Simulation summary

According to r²SCAN, bcc Ta (+3% biaxial strain in the (001) plane, other dimensions held) has a basal-plane ρλ of 4.790 10⁻¹⁶ Ω m², a c-axis resistivity–mean free path product of 4.402 10⁻¹⁶ Ω m², a strain energy Es of 41.62 meV/atom and an average in-plane stress (tensile positive) of 11.74 GPa.